Computed values

crystal, symmetry, system, method, remark, result
ZnTe (zinc telluride), F-43m, Cr in an interstitial position, DD-RSH-CAM, a lower state may be missing; this method missed its lab check, most positive stable charge state 2 e
cubic dysprosium oxide, -, As in an interstitial position, r2SCAN with HSE06 band edges, a lower state may be missing; a further charge may be stable, most positive stable charge state 5 e; lowest stable charge state -3 e
monoclinic zirconia, P2_1/c, Ag substituting for Zr, DD-RSH-CAM, -, most positive stable charge state 1 e; lowest stable charge state -3 e
monoclinic HfO2, P21/c, interstitial Na, DD-RSH-CAM, a lower state may be missing; the carriers may be the host's own; a further charge may be stable; this method missed its lab check, most positive stable charge state 1 e; lowest stable charge state 0.00 e
4H-silicon carbide, P6_3mc, "Rh substituting for C, 2a site, CN = 4 (Si), d_avg = 1.89 Å", HSE06 hybrid DFT, -, most positive stable charge state 1 e; lowest stable charge state -1 e
YAl3N4, Cm, "Ru substituting for Al, ordered alloy, Wyckoff position 2a, coordinated by 4 N at an average distance of 1.95 Å", DD-RSH-CAM, a further charge may be stable, most positive stable charge state 3 e; lowest stable charge state -2 e
alpha-alumina, -, As substituting for O, r2SCAN with HSE06 band edges, a further charge may be stable; this method missed its lab check, most positive stable charge state 5 e; lowest stable charge state -1 e
ZnInGaO4 (indium gallium zinc oxide), R3m, Zr substituting for In, DD-RSH-CAM, a further charge may be stable; this method missed its lab check, most positive stable charge state 1 e; lowest stable charge state 0.00 e
CuAu-ordered Ga0.5Al0.5As, -, "Cr substituting for Ga, alloy with an ordered atomic arrangement", r2SCAN with HSE06 band edges, this method missed its lab check, most positive stable charge state 1 e
diamond-cubic germanium, Fd-3m, Mn at a substitutional site, HSE06 hybrid DFT, a further charge may be stable; this method missed its lab check, most positive stable charge state 0.00 e
Ta3N5, Cmcm, interstitial B, DD-RSH-CAM, a lower state may be missing; this method missed its lab check, most positive stable charge state 3 e; lowest stable charge state 0.00 e
tetragonal lead titanate, P4mm, Mg in an interstitial position, HSE06 hybrid DFT, a lower state may be missing; a further charge may be stable; this method missed its lab check, most positive stable charge state 2 e; lowest stable charge state 0.00 e